Simulation summary

the dissociation of adsorbed Mo(NH₃)Cl₄ into adsorbed Mo(NH₃)Cl₃ and Cl on Mo/N-terminated β-Mo₂N(001) was studied in optB88-vdW//rev-vdW-DF2 (remark: this method puts whole depositions too far uphill), where its reaction energy (each species adsorbed separately) equals -0.12 eV. A Ga atom (bonded to 4 O at 1.81 to 1.90 Å) (the higher in coupling of 2 such) in a-InGaZnO₄ (low density, 5.24 g/cc) (non-defective cell, melt-quench realization 4) was studied in HSE06 on r2SCAN geometries (remark: such values missed their lab check; a learned potential made the glass; the sign means little, as η is near 1), where its quadrupole coupling C_Q of ⁷¹Ga equals 19.1 MHz. Within transition-state theory on optB88-vdW//r2SCAN+rVV10, the reaction O-H* + SiMe2(NMe2)2 → O-SiMe2(NMe2)* + HNMe2 (SiMe2(NMe2)2 = bis(dimethylamino)dimethylsilane) on methylated amorphous SiO2 (a model of SiOCH), with 2.8 Si-CH3 and 1.4 OH per nm² (1.45 nm² cell, gas at 10 Pa) (remark: not checked against measurements; one patch of a glass that a learned potential made; the slab may have a lower form) is found to have a log10 of the rate constant of desorption of the gaseous product in s⁻¹ (250 °C) of 12.1. Ge (space group Fd-3m) (relaxed [111] tensile loading at a fixed hydrostatic pressure of −2 GPa, stress and strain measured from equilibrium at that pressure) was studied in DFT-r2SCAN, where its transverse strain (along [1-10], at 1% tensile strain) equals -0.1 %, its transverse strain (along [1-10], at 2.5% tensile strain) equals -0.2 %, its transverse strain (along [1-10], at 5% tensile strain) equals -0.4 %, its transverse strain (along [1-10], at 7.5% tensile strain) equals -0.5 %, its transverse strain (along [1-10], at 10% tensile strain) equals -0.7 % and its transverse strain (along [1-10], at 12.5% tensile strain) equals -0.7 %. Within r2SCAN on HSE06 geometries, cobalt at a substitutional site in Si-I (charge -2, spin 3/2, about Td symmetry, nucleus: Si with 4 Si at 2.35 to 2.36 Å, 5.94 Å from the atom with the most spin, mean of 12 alike) (remark: sensitive to the k-mesh; the isotropic part lacks core polarization) is found to have an isotropic ²⁹Si hyperfine coupling a of -7.62 MHz and an axial ²⁹Si hyperfine coupling b (A∥ = a + 2b) of -0.73 MHz. Within DFT (LDA), Er-substituted GaN in the zinc blende structure, with an Er cation site fraction of 8.33% (stress-free, Ga₄₄Er₄N₄₈ SQS supercell, one configuration) (remark: the same calculation in HSE06 missed its lab check; 4f levels left out) is found to have a calculated band gap (counting any defect levels) of 2.01 eV. Within DFT-r2SCAN, a Zn atom (bonded to 4 O; 3.31 Å from the defect) at an O vacancy holding one H (charge -1; as H on metal; the missing O was bonded to 1 In, 1 Ga and 2 Zn; nearest metals In at 1.7 Å, In at 2.1 Å, Zn at 2.2 Å, Ga at 2.7 Å and Zn at 3.2 Å) in amorphous indium gallium zinc oxide with an atomic ratio of In:Ga:Zn = 1:1:2 (remark: such values missed their lab check; a learned potential made the glass; metals trap two of the electrons, and in HSE06 such forms are almost never as stable as charge +1; includes a lasting rearrangement of the glass) is found to have a quadrupole coupling C_Q of ⁶⁷Zn of 17.6 MHz and a field-gradient asymmetry η of 0.51. the gas-phase dissociative electron attachment e⁻ + GaMe2(SH) → GaMe(SH) + CH3⁻ was studied in PBE0-D3(BJ)//ωB97X-D3(BJ) (remark: not checked against measurements), where its thermochemical threshold energy at 0 K equals 3.16 eV.